HSE06 on r2SCAN+rVV10 geometries gives a 6-layer MoS2 stack with AbA CaC AbA BcB AbA BcB stacking (site letters run upward through the stack, cations lowercase and anions uppercase) (remark: not checked against measurements) a V_2 − V_1 (mean electrostatic potential at each layer's atoms, layers numbered from the bottom) of 55.8 mV, a V_3 − V_2 (mean electrostatic potential at each layer's atoms, layers numbered from the bottom) of -50.4 mV, a V_4 − V_3 (mean electrostatic potential at each layer's atoms, layers numbered from the bottom) of -50.7 mV, a V_5 − V_4 (mean electrostatic potential at each layer's atoms, layers numbered from the bottom) of 49.3 mV and a V_6 − V_5 (mean electrostatic potential at each layer's atoms, layers numbered from the bottom) of -55.8 mV.

rev-vdW-DF2 gives a 6-layer stack of WSe2 in AbA BcB CaC AbA CaC AbA stacking (sites lettered from the bottom, anions in capitals) (remark: not checked against measurements) a V_2 − V_1 (mean electrostatic potential at each layer's atoms, layers numbered from the bottom) of -42.8 mV, a V_3 − V_2 (mean electrostatic potential at each layer's atoms, layers numbered from the bottom) of -53.3 mV, a V_4 − V_3 (mean electrostatic potential at each layer's atoms, layers numbered from the bottom) of -51.4 mV, a V_5 − V_4 (mean electrostatic potential at each layer's atoms, layers numbered from the bottom) of 50.3 mV and a V_6 − V_5 (mean electrostatic potential at each layer's atoms, layers numbered from the bottom) of -61.0 mV.